| formula | space group | system | functional | result |
|---|---|---|---|---|
| Zr3TiN4 | R-3m | - | DFT-r2SCAN | volume 11.4 Å³ per atom |
| Li2BeCl4 | P-3m1 | - | r2SCAN0 | net magnetic moment 0.00 μB per atom |
| Fe2Zn5O8 | R3m, rhombohedral | - | r2SCAN+U | density 5.48 g/cm³; energy above competing phases 36 meV/atom |
| PdBaO2 | R-3, rhombohedral | - | G0W0 with the Bethe-Salpeter equation (from r2SCAN) | energy of the lowest direct exciton by G0W0 and the Bethe-Salpeter equation 2.07 eV; binding energy of the lowest singlet exciton on G0W0's levels 1.11 eV |
| NaTiHg | Pmm2 | - | DFT-r2SCAN | largest atomic moment 0.78 μB; magnetisation 0.02 T; size of the spin polarisation at Fermi level 4 % |
| Ir3Te | P4/nmm, tetragonal | (001) face | DFT-r2SCAN | work function 3.93 eV |
| InCuBa2S4 | P2_1/m, monoclinic | - | DFT-r2SCAN | density 4.62 g/cm³; energy above competing phases 52 meV/atom; cohesive energy 4.28 eV/atom |
| TaC2O6 | P-1 | - | r2SCAN+rVV10 | net magnetic moment 0.00 μB per atom |